Calculated properties

Pd5PtSi(100) surface [P4/mmm] by r2SCAN → surface energy 1.6 J/m²
marcasite-type RuP2 [Pnnm], (010) surface by r2SCAN → surface energy 1.7 J/m²
Ba3AlO [Pm-3m] by r2SCAN → magnetic moment 0.2 μB per atom
RuZn3 [I4/mmm] by r2SCAN → density 9.13 g/cm³, energy above competing phases -31 meV/atom, cohesive energy 2.85 eV/atom, states at Fermi level 0.20 per eV per atom
Ca2NiO3Cl [P4/nmm] by r2SCAN+U+rVV10 → barrier to sliding 13.56 meV/Å², barrier to sliding, at the harder gap if there are two 13.56 meV/Å²
Ta3Nb2Ru [Imma] by r2SCAN → elongation of the equilibrium shape 1.01, flatness of the equilibrium shape 1.02, mean surface energy of the equilibrium shape 2.67 J/m², formation energy of a 5 nm particle 0.150 eV per atom, sphericity of the equilibrium shape 0.94
Ba2Ge [Pnma] by r2SCAN+rVV10 → shear modulus 13 GPa, Young's modulus 33 GPa
LaRh2Al2 [P4/nmm] by r2SCAN → magnetic moment 0.0 μB per atom
Cu2BeSnS4 [I-42m] by r2SCAN+rVV10 → volume 18 Å³ per atom
HoTcAl [Imma] by PBEsol → density 8.86 g/cm³, energy above competing phases -5 meV/atom, states at Fermi level 0.65 per eV per atom
Ga8Sb7N [F-43m] by r2SCAN+rVV10 → bulk modulus 59 GPa
lead diselenide [P-3m1] by r2SCAN+rVV10 → barrier to sliding 11.11 meV/Å², barrier to sliding, at the harder gap if there are two 11.11 meV/Å²
Ba9Sn3O2 [P-3m1] by HSE06 → calculated band gap 0.0 eV
ScNbRu2 [Fm-3m] by r2SCAN+rVV10 → formation energy -0.6 eV per atom
Ca2ScPt7As3 [I-4m2], (001) surface by r2SCAN+rVV10 → surface energy 1.3 J/m²
CALYO [R3m] by HSE06 → calculated least direct gap 5.36 eV, calculated band gap with spin-orbit coupling 5.13 eV